Within GLLB-SC, ordered Ge1.5Si1.5N4 [Cc, No. 9] (under biaxial strain of +3% in the (001) plane, other dimensions fixed) is found to have an effective mass of electrons of 0.34 m_e. Within SevenNet-l3i5 (machine-learned potential), HfZrMoNb2N5 [Imm2, No. 44] is found to have a formation energy from the elements of -1.12 eV/atom.